Calculated properties

- tetragonal ScCuOSe (P4/nmm), constrained to the ScCuOS lattice: HSE calculated band gap 2.5 eV
- tetragonal Al2SiO (I-42d): r²SCAN mean density of states in a window of roughly ±0.2 eV centred on EF 0.056 states/eV per atom